{"formula": "3C-SiC crystal (F-43m) with 3.0×10²¹ beryllium atoms per cubic centimeter incorporated on 6.25% of its silicon sites", "case": "periodic doping, neutral charge state, lattice vectors held at pristine r2SCAN values, -43m symmetry at the dopant, SOC off", "xc": "HSE06 on r2SCAN geometries", "remark": "not checked against measurements; another form is close in energy, and other methods may prefer it; its carriers are neither clearly free nor bound; the valence band edge is ill-defined", "shift on doping of the lowest level into which the valence band edge splits (minority spin) [eV]": -0.474, "spectral weight of the lowest level into which the valence band edge splits (minority spin) [%]": 30, "shift on doping of the second-lowest level into which the valence band edge splits (minority spin) [eV]": 0.828, "spectral weight of the second-lowest level into which the valence band edge splits (minority spin) [%]": 69}
{"formula": "GaN", "case": "S_{N}-V_{Ga} pair, Cs geometry, charge q = -2", "xc": "RPBE at r2SCAN's lattice", "mean distance from S to 3 Ga neighbours (for the defect's S) [Å]": 2.255}
{"formula": "TiSi", "sg": "Pnma", "case": "Pd_{Si}", "xc": "RPBE on r2SCAN geometries", "remark": "not checked against measurements", "solution energy (against bulk Pd and bulk Si) [eV]": 1.04}
{"formula": "bare ZrO2(001) (monoclinic, rearranged, 0.9 HBr adsorbed per nm²)", "case": "surface area of 1.07 nm² per cell", "xc": "r2SCAN+rVV10", "mean Bader charge before the modification (surface O bonded to 1 H of the added atoms) [e]": -1.27, "mean Bader charge after the modification (surface O bonded to 1 H of the added atoms) [e]": -1.29, "mean length of the intact back bonds to Zr before the modification (surface O bonded to 1 H of the added atoms) [Å]": 1.993, "mean length of the intact back bonds to Zr after the modification (surface O bonded to 1 H of the added atoms) [Å]": 2.193}
{"formula": "the aqueous cleavage of the Ge-H bond of Ge(GeH3)(SiH3)2-H (a cluster model of SiGe) by HF2⁻", "case": "3 further explicit waters, etchant at 1 mol/L, direct path with no adduct", "xc": "ωB97M-V/C-PCM//B3LYP-D4", "remark": "this method missed its lab check; ωB97M-V's barriers for Ge and SiGe are far above those from measured etch rates", "Gibbs energy barrier at 25 °C (largest rise from the reactants or any minimum reached first) [kJ/mol]": 142.3, "log10 of the Eyring rate per bond in s⁻¹ (25 °C, 1 mol/L of etchant)": -12.1}
{"formula": "zircon-type HfSiO4", "case": "Co_{Hf}, charge -1, spin 2, about C2v symmetry, nucleus: Si with 4 O at 1.63 to 1.64 Å, 3.61 Å from the atom with the most spin, mean of 2 alike", "xc": "r2SCAN on HSE06 geometries", "remark": "the isotropic part lacks core polarization", "isotropic ²⁹Si hyperfine coupling a [MHz]": -3.84, "axial ²⁹Si hyperfine coupling b (A∥ = a + 2b) [MHz]": -0.83}
{"formula": "clean (111) surface of platinum", "case": "Si atom (in C5H16NSi2; bonded to N and 3 C) of reacted SiMe3(NHSiMe3) (split into C5H16NSi2 (on Pt) and CH3 (on Pt)), adsorbate coverage of 0.94 per nm²", "xc": "r2SCAN ΔSCF on r2SCAN+rVV10 geometries", "remark": "not checked against measurements; other products may be lower", "core-level Si 2p3/2 binding-energy shift (relative to Si bonded to N and 3 C in gaseous SiMe3(NHSiMe3), after adding the adsorbate-free surface's work function) [eV]": 0.35, "initial-state part of the Si 2p3/2 shift (relative to Si bonded to N and 3 C in gaseous SiMe3(NHSiMe3), after adding the adsorbate-free surface's work function) [eV]": 2.06, "final-state (screening) part of the Si 2p3/2 shift (relative to Si bonded to N and 3 C in gaseous SiMe3(NHSiMe3), after adding the adsorbate-free surface's work function) [eV]": -1.71}
{"formula": "gaseous Bi(OH)", "case": "name: hydroxobismuth", "xc": "binary-encounter-Bethe (BEB) theory on G0W0 levels//ωB97X-D3(BJ)", "remark": "not checked against measurements", "electron energy at the peak of the ionization cross section [eV]": 61}
{"formula": "two-HF pathway for Si–O cleavage in the Si(OSiH3)2(OH)-OH model of SiO2 in aqueous solution", "case": "extra explicit H2O: 3, etchant: 1 mol/L, preassociated, mechanism: associative", "xc": "PBE0-D3(BJ)/SMD//B3LYP-D4", "remark": "this method missed its lab check", "Gibbs energy of the reactant complex relative to the separated reactants (25 °C) [kJ/mol]": 22.6, "Gibbs energy of the first transition state relative to the separated reactants (Si-F forms and H transfer, 25 °C) [kJ/mol]": 65.2, "Gibbs energy of the first intermediate relative to the separated reactants (adduct, 25 °C) [kJ/mol]": 46.7, "Gibbs energy of the second intermediate relative to the separated reactants (adduct, 25 °C) [kJ/mol]": 33.2, "Gibbs energy of the third transition state relative to the separated reactants (Si-O breaks, 25 °C) [kJ/mol]": 42.8, "Gibbs energy of the product complex relative to the separated reactants (25 °C) [kJ/mol]": 6.4}
{"formula": "Al-As bond oxidation in an aqueous medium with H2O2 as the oxidizing agent (AlAs represented by an Al(OH)2(H2O)-AsH2 cluster)", "case": "3 extra explicit H2O, [etchant] = 1 M, multistep oxidation pathway", "xc": "LC-ωPBE-D3(BJ)/SMD//B3LYP-D4", "remark": "this method missed its lab check; includes the metal's uptake of water; the metal may hold too few waters", "Gibbs energy of the product complex relative to the separated reactants (25 °C) [kJ/mol]": -390.4}
{"formula": "gas-phase dissociative ionization e⁻ + WCl4(OiPr)2 → WCl3(OiPr)2⁺ + Cl + 2 e⁻", "xc": "PBE0-D3(BJ)//ωB97X-D3(BJ)", "remark": "not checked against measurements", "thermochemical threshold energy at 0 K [eV]": 9.71}
{"formula": "amorphous Si52N56H16 (a model of Si-rich SiN:H at 13 at.% H concentration)", "case": "one N2 molecule, guest in the most stable position of one cell, its centre 2.09 Å from the nearest atom of the empty glass, nearest guest–host pair N–H at 2.23 Å", "xc": "r2SCAN on r2SCAN+rVV10 geometries", "remark": "not checked against measurements; the glass is a bond-switching model; for the intact gas, which may also react with the glass", "solution energy (from the free gas, negative if bound) [eV]": 0.57}
{"formula": "AlN", "case": "Co_{Al}, charge 0, spin 2, about Cs symmetry, nucleus: Al with 4 N at 1.88 to 1.90 Å, 3.09 Å from the atom with the most spin", "xc": "DD-PBE0 on HSE06 geometries", "quadrupole coupling eQVzz/h of ²⁷Al [MHz]": 1.82, "net spin on the atom (in its Voronoi cell) [electrons]": 0.007}
{"formula": "step Ru(acac)2(CO)2* → Ru(acac)(CO)2* + acac* on an Ru(10-15) slab carrying 5.9 preadsorbed NH per nm²", "case": "1.69 nm² cell, acac: acetylacetonate", "xc": "harmonic transition-state theory on rev-vdW-DF2", "remark": "this method missed its lab check on clean surfaces' barriers; the layer rearranges into a higher form than its reference, and a lower one may exist; the search may have missed a lower arrangement of the layer; DFT didn't follow the whole path; may be too fast, as any rise to the separated fragments isn't counted", "log10 of the forward rate constant in s⁻¹ (200 °C)": -2.5, "log10 of the forward rate constant in s⁻¹ (300 °C)": 0.6, "log10 of the forward rate constant in s⁻¹ (400 °C)": 2.8, "log10 of the reaction probability per collision from the gas (300 °C, if the layer doesn't block it)": -0.7}
{"formula": "chlorinated m-HfO2(-111) with 2.3 terminal Cl and 6.9 bridging Cl per nm²", "case": "one impact of a neutral 50 eV Ar atom, incident along the normal, aimed at a point 0.1 Å from the highest Hf atom, on a line that passes 0.10 Å from Hf at the top and 1.27 Å from O 1.5 Å below the top, slab at 0 K", "xc": "r2SCAN molecular dynamics", "remark": "one trajectory, not a mean", "kinetic energy of the atoms that stay (at the run's end, after 473 fs) [eV]": 8.16, "gain in potential energy (at the run's end, after 473 fs) [eV]": 9.25, "energy carried off by the damping that stands for the surrounding solid (at the run's end, after 473 fs) [eV]": 13.19}
{"formula": "amorphous Al2O3 surface at a coverage of 7.2 OH per nm²", "case": "Mo atom (in C12H31MoN4; bonded to 4 N, and to O of the surface) of reacted Mo(NtBu)2(NMe2)2 (turned into C12H31MoN4 (with H from the slab, on O)), adsorbate coverage of 0.45 per nm²", "xc": "r2SCAN ΔSCF on r2SCAN+rVV10 geometries", "remark": "its lab check passed, but had no case like this; one small patch, and a learned potential made the glass; the surface is metastable, as it has a lower form; its calibration, in a metal, may not carry over; other products may be lower; less sure for a transition metal in a compound", "core-level Mo 3d5/2 binding energy (from the vacuum level of the adsorbate-free surface, calibrated to one measured line) [eV]": 235.97}
{"formula": "an O vacancy with added S near the interface of SiO2 on the polar faces of 4H-SiC", "case": "0.7 Å into the amorphous SiO2 from interface 2, the C face, (000-1), of 4H-SiC against SiO2", "xc": "TASK", "remark": "one site in one model; one charge is only metastable; the same calculation in HSE06 missed its lab check", "transition level above valence band of 4H-SiC (+1/0) [eV]": -0.18, "transition level above valence band of 4H-SiC (0/-1) [eV]": 3.95, "transition level above valence band of 4H-SiC (0/-2) [eV]": 3.69, "transition level above valence band of 4H-SiC (-1/-2) [eV]": 3.43}
{"formula": "gallium-doped ZrO2 in the polar Pca2_1 phase, Ga on 6.25% of cation sites with compensating V_O on 1.56% of O sites", "case": "Zr30Ga2O63 SQS supercell, one configuration, matched to the polar phase's (001) plane at +2% biaxial strain, own lowest-energy orientation", "xc": "DFT (LDA)", "remark": "not checked against measurements", "shortest edge of the pseudocubic cell [Å]": 4.941, "middle edge of the pseudocubic cell [Å]": 5.107, "longest edge of the pseudocubic cell [Å]": 5.301}
{"formula": "CdTe", "case": "H_{i}, net magnetization 1 μB (q = 0), 0 μB (q = -1)", "xc": "hybrid DFT (HSE06)", "remark": "one charge is never the lowest (negative U)", "mass-weighted displacement ΔQ between the charge states (0/-1) [amu^½ Å]": 17.60, "largest displacement of an atom between the charge states (0/-1) [Å]": 2.52}
{"formula": "amorphous phase of In-Ga-Zn-O with 3:1:2 cation stoichiometry", "case": "In atom (bonded to 5 O; to 6 O without the defect; 2.59 Å from the defect) at an O vacancy (charge +2; the missing O was bonded to 4 In; nearest metals In at 2.3 Å, In at 2.4 Å, In at 2.5 Å, In at 2.6 Å and Ga at 3.5 Å)", "xc": "DFT (r2SCAN)", "remark": "not checked against measurements; a learned potential made the glass; without the cell's charged background, about 0.2 eV higher per unit of positive charge; with the core hole its sign may differ", "initial-state In 1s binding-energy shift (relative to its element's mean in the defect-free film) [eV]": 0.49, "initial-state In 1s binding-energy shift (relative to the same atom without the defect) [eV]": 0.48}
{"formula": "w-ZnO with 8.33% S on the anion sublattice", "case": "single-domain configuration, supercell of Zn48O44S4, σij = 0 for all components", "xc": "DFT-PBEsol", "remark": "not checked against measurements", "elastic constant C11 [GPa]": 191, "elastic constant C12 [GPa]": 114, "elastic constant C13 [GPa]": 102, "elastic constant C33 [GPa]": 210, "elastic constant C44 [GPa]": 35}
{"formula": "slab of Al0.25Ga0.75N with Si3N4-covered polar faces", "case": "Si atom (bonded to 4 N at 1.68 to 1.85 Å; 2.4 Å from the defect's centre; 1.6 Å into the amorphous Si3N4 from the interface at the N face (000-1) of Al0.25Ga0.75N) at an N vacancy (charge +3; 0.8 Å into the Al0.25Ga0.75N from the interface at the N face (000-1) of Al0.25Ga0.75N) in a stack", "xc": "HSE06 ΔSCF", "remark": "atoms' shifts narrowly missed their lab check; one small model of the interface; the frozen core made Si's shifts 12% too large in test molecules", "core-level Si 2p binding-energy shift (relative to the same atom without the defect) [eV]": 1.63}
{"formula": "atomic Si adsorbed on Mo(110) precovered with 11.4 Si per nm²", "case": "1.75 nm² cell", "xc": "optB88-vdW//rev-vdW-DF2", "remark": "the same calculation in rev-vdW-DF2 missed its lab check on clean surfaces; the clean surface's cell may differ in width", "change in adsorption energy from the clean surface (positive if weaker) [eV]": 0.41}
{"formula": "Mn substituting for Si at the Σ3 (112)[1-10] symmetric tilt boundary in fluorite CoSi2", "case": "solute on the Si site 2.4 Å away from the interface plane, boundary area of 1.04 nm² per solute atom", "xc": "DFT (r2SCAN)", "remark": "not checked against measurements", "segregation energy from a substitutional site in bulk CoSi2 (negative if bound) [eV]": -0.18}